Computed values

compound; space group; method; μh (AMSET, 900 K) [cm² V⁻¹ s⁻¹]; AMSET power factor S²σ at optimal hole doping at 900 K [μW/(cm K²)]; Seebeck coefficient calculated with AMSET at 900 K and a hole concentration of 10¹⁹ cm⁻³ [uV/K]; peak p-type ZT at 900 K with an assumed lattice thermal conductivity; μh (AMSET, 900 K, second-best axis) [cm² V⁻¹ s⁻¹]; hole POP scattering rate at 900 K (undoped crystal) [per ps]
ordered Mg₀.₇₅Zn₀.₂₅Te; P4̄3m, #215; AMSET without the carriers' screening of phonons (r2SCAN's bands fitted to HSE06's, with spin-orbit coupling); 7; 11.4; 482; 0.68; 7; 256.4